Simulation summary

[DD-PBE0 on HSE06 geometries] rutile SnO2 in P42/mnm, N on O's site next to N on O's site, charge +1, spin 1/2, about C1 symmetry, nucleus: O with 3 Sn at 2.06 Å, 3.73 Å from the atom with the most spin (remark: this charge is never the stable one): isotropic ¹⁷O hyperfine coupling a = -7.81 MHz, axial ¹⁷O hyperfine coupling b (A∥ = a + 2b) = -2.95 MHz, quadrupole coupling eQVzz/h of ¹⁷O = 6.68 MHz, net spin on the atom (in its Voronoi cell) = 0.016 electrons
[PBEsol on HSE06 geometries] β-Ga2O3 in C2/m, S on O's site, charge +1, spin 1/2, on the O site with 3 Ga at a mean 1.91 Å, about C1 symmetry, nucleus: O with 4 Ga at 1.89 to 2.12 Å, 2.92 Å from the atom with the most spin (remark: this charge is never the stable one): isotropic ¹⁷O hyperfine coupling a = -10.4 MHz, axial ¹⁷O hyperfine coupling b (A∥ = a + 2b) = -5.23 MHz, quadrupole coupling eQVzz/h of ¹⁷O = -2.10 MHz, net spin on the atom (in its Voronoi cell) = 0.032 electrons
[r2SCAN on HSE06 geometries] bixbyite yttrium oxide, yttrium-site zinc, charge +2, spin 3/2, on the Y site with 6 O at a mean 2.28 Å, about C3 symmetry, nucleus: O with 4 Y at 2.26 to 2.31 Å, 2.82 Å from the atom with the most spin, mean of 3 alike (remark: a lower, rearranged state exists; the ground state is unsure; in a test radical the isotropic part was over 25% off the all-electron value): isotropic ¹⁷O hyperfine coupling a = -1.85 MHz, axial ¹⁷O hyperfine coupling b (A∥ = a + 2b) = -2.41 MHz
[HSE06] monoclinic ZrO2 in P21/c, Au on Zr's site, charge +2, spin 1/2, about C1 symmetry, nucleus: O with 3 Zr at 2.07 to 2.13 Å, 2.66 Å from the atom with the most spin: isotropic ¹⁷O hyperfine coupling a = -9.44 MHz, axial ¹⁷O hyperfine coupling b (A∥ = a + 2b) = -11.7 MHz, net spin on the atom (in its Voronoi cell) = 0.068 electrons, net s spin on the atom (in its PAW sphere) = 0.002 electrons, net p spin on the atom (in its PAW sphere) = 0.060 electrons
[r2SCAN on HSE06 geometries] low quartz (silica), silicon-site technetium, charge 0, spin 1/2, about C2 symmetry, nucleus: O with 2 Si at 1.61 Å, 3.95 Å from the atom with the most spin, mean of 2 alike (remark: the ground state is unsure; in a test radical the isotropic part was over 25% off the all-electron value): isotropic ¹⁷O hyperfine coupling a = -0.66 MHz, axial ¹⁷O hyperfine coupling b (A∥ = a + 2b) = -0.41 MHz
[HSE06] α-alumina, interstitial nickel atom, charge +2, spin 1, about S6 symmetry, nucleus: O with 4 Al at 1.85 to 1.99 Å, 4.62 Å from the atom with the most spin, mean of 6 alike: isotropic ¹⁷O hyperfine coupling a = -0.61 MHz, axial ¹⁷O hyperfine coupling b (A∥ = a + 2b) = -0.25 MHz, quadrupole coupling eQVzz/h of ¹⁷O = 2.42 MHz, field-gradient asymmetry η = 0.54, net spin on the atom (in its Voronoi cell) = 0.002 electrons, net p spin on the atom (in its PAW sphere) = 0.001 electrons
[PBEsol on HSE06 geometries] ordered Hf0.5Zr0.5O2 in Pc, monoclinic, titanium–hydrogen defect pair (Ti_Hf–H_i), polar orthorhombic phase, Hf and Zr in alternate (001) planes, charge -3, spin 1, about C1 symmetry, nucleus: O with 2 Zr at 2.12 to 2.19 Å, 1 Ti at 2.18 Å and 1 Hf at 2.19 Å, 2.18 Å from the atom with the most spin: isotropic ¹⁷O hyperfine coupling a = 2.46 MHz, axial ¹⁷O hyperfine coupling b (A∥ = a + 2b) = 0.70 MHz, quadrupole coupling eQVzz/h of ¹⁷O = -0.97 MHz, net spin on the atom (in its Voronoi cell) = 0.030 electrons
[PBEsol on HSE06 geometries] zircon-type hafnium silicate, phosphorus–titanium defect pair (P_Si–Ti_Hf), charge 0, spin 1/2, about C2v symmetry, nucleus: O with 1 Si at 1.63 Å, 1 Ti at 2.10 Å and 1 Hf at 2.25 Å, 2.1 Å from the atom with the most spin, mean of 2 alike: isotropic ¹⁷O hyperfine coupling a = 5.06 MHz, axial ¹⁷O hyperfine coupling b (A∥ = a + 2b) = -0.16 MHz, quadrupole coupling eQVzz/h of ¹⁷O = -3.00 MHz, net spin on the atom (in its Voronoi cell) = -0.003 electrons
[DD-PBE0 on HSE06 geometries] monoclinic IGZO (InGaZnO4) in P2/m, monoclinic, gallium-site cobalt, Ga and Zn ordered in rows, charge -1, spin 3/2, about Cs symmetry, nucleus: O with 2 Zn at 1.94 Å, 1 Co at 2.00 Å and 1 Ga at 2.01 Å, 2.0 Å from the atom with the most spin: isotropic ¹⁷O hyperfine coupling a = -12.8 MHz, axial ¹⁷O hyperfine coupling b (A∥ = a + 2b) = -2.44 MHz, quadrupole coupling eQVzz/h of ¹⁷O = 0.73 MHz, net spin on the atom (in its Voronoi cell) = 0.054 electrons
[r2SCAN on HSE06 geometries] HfO2 in Pca21, C on O's site next to Ti on Hf's site, charge -1, spin 1/2, on the O site with 3 Hf at a mean 2.10 Å, about C1 symmetry, nucleus: O with 4 Hf at 2.13 to 2.25 Å, 2.86 Å from the atom with the most spin (remark: this charge is never the stable one; the electron may be partly the host's own; in a test radical the isotropic part was over 25% off the all-electron value): isotropic ¹⁷O hyperfine coupling a = -10.8 MHz, axial ¹⁷O hyperfine coupling b (A∥ = a + 2b) = -3.42 MHz
[r2SCAN on HSE06 geometries] tetragonal zirconium silicate (ZrSiO4) in I41/amd, tetragonal, silicon monovacancy, charge 0, spin 1, about C1 symmetry, nucleus: O with 1 Si at 1.64 Å and 2 Zr at 2.17 to 2.24 Å, 2.65 Å from the atom with the most spin (remark: a lower, rearranged state exists; the state is in doubt; in a test radical the isotropic part was over 25% off the all-electron value): isotropic ¹⁷O hyperfine coupling a = -3.52 MHz, axial ¹⁷O hyperfine coupling b (A∥ = a + 2b) = -2.42 MHz
[HSE06] anatase titanium dioxide in I41/amd, tetragonal, titanium-site cobalt, charge +1, spin 1, about Cs symmetry, nucleus: O with 1 Co at 1.85 Å and 2 Ti at 1.97 Å, 1.85 Å from the atom with the most spin (remark: a lower, rearranged state exists): isotropic ¹⁷O hyperfine coupling a = -0.16 MHz, axial ¹⁷O hyperfine coupling b (A∥ = a + 2b) = -3.90 MHz, quadrupole coupling eQVzz/h of ¹⁷O = -6.13 MHz, field-gradient asymmetry η = 0.39, net spin on the atom (in its Voronoi cell) = 0.008 electrons, net p spin on the atom (in its PAW sphere) = 0.004 electrons
[DD-PBE0 on HSE06 geometries] B1 magnesium oxide, boron–gallium defect pair (B_Mg–Ga_Mg), charge +1, spin 1/2, about Cs symmetry, nucleus: O with 1 B at 1.53 Å and 5 Mg at 2.09 to 2.40 Å, 1.53 Å from the atom with the most spin, mean of 2 alike (remark: this charge is never the stable one): isotropic ¹⁷O hyperfine coupling a = -60.2 MHz, axial ¹⁷O hyperfine coupling b (A∥ = a + 2b) = -6.44 MHz, quadrupole coupling eQVzz/h of ¹⁷O = -4.27 MHz, net spin on the atom (in its Voronoi cell) = 0.045 electrons
[r2SCAN on HSE06 geometries] tetragonal SrTiO3 in I4/mcm, Re on Ti's site, charge +1, spin 1, about C1 symmetry, nucleus: O with 1 Re at 1.93 Å, 1 Ti at 2.04 Å and 2 Sr at 2.69 to 2.70 Å, 1.93 Å from the atom with the most spin (remark: some of the distortion may be the host's own; in a test radical the isotropic part was over 25% off the all-electron value): isotropic ¹⁷O hyperfine coupling a = -3.57 MHz, axial ¹⁷O hyperfine coupling b (A∥ = a + 2b) = -5.39 MHz